* SSeZn2 (R3m, #160): r2SCAN bulk modulus 71 GPa
* CSiTi2 MAX phase, ISPIN = 1: r2SCAN volume 12.9 Å^3/atom